According to r2SCAN, an O atom (bonded to 2 In and 1 Ga; 2.44 Å from the defect) at interstitial H (charge -1; as H on metal; nearest metals In at 1.8 Å, In at 2.0 Å, In at 3.3 Å, Zn at 3.4 Å and Ga at 3.4 Å) in a-InGaZnO4 (low density, 5.53 g/cc) (remark: such values missed their lab check; a learned potential made the glass; usually not the lowest form at this charge) has a quadrupole coupling C_Q of ¹⁷O of 5.67 MHz and a field-gradient asymmetry η of 0.56.